r2SCAN+rVV10 run on shorted FeCAP made of (001)-oriented Pca21 ZrO₂ and W(110) electrodes, 8 cation planes thick, bcc W strained to fit the film, abrupt single-domain model, polarization counted from cubic fluorite, with 1/2 O removed and 1/2 F added for each outermost cation at its top interface, polarized away from the top interface, at the interface that the polarization points away from (remark: not checked against measurements) finished: number of contacts per unit area between film F and electrode W atoms = 3.8 per nm², min. contact length (film F to electrode W) = 2.08 Å, average contact length d_avg from fluorine in the film to tungsten in the electrode = 2.12 Å, number of contacts per unit area between film O and electrode W atoms = 7.5 per nm², min. contact length (film O to electrode W) = 2.09 Å, average contact length d_avg from oxygen in the film to tungsten in the electrode = 2.16 Å